First-principles data

Calculations on the band of the C-C stretch of CH3 bonded to C (mixed with the torsion of OH bonded to Si; the lower in wavenumber of 2 such; one mode per cell) at the reacting site after the step O-HfCl3* + tBuOH → O-HfCl2(OtBu)* + HCl (earlier: HfCl4 binds at O-H and loses Cl as HCl) on α-cristobalite SiO2(101) with 4.9 single silanols per nm² (1.6 nm² cell) with r2SCAN+rVV10 (remark: not checked against measurements; the product may have lower forms) yield an infrared intensity I⊥ (per cell, field perpendicular to the surface plane) of 0.3 km/mol.
With rev-vdW-DF2, we obtain for the band of the Ge-Cl stretch of Cl bonded to Ge (one mode per cell) at the reacting site after the step SiHCl3(g) → SiHCl2* + Cl* (at two bonded surface atoms (bare Ge and bare Ge)) on otherwise H-terminated Si(110) (simulation cell of 1.3 nm²) (remark: not checked against measurements; the product may have lower forms) an infrared intensity I⊥ (per cell, field perpendicular to the surface plane) of 2.7 km/mol.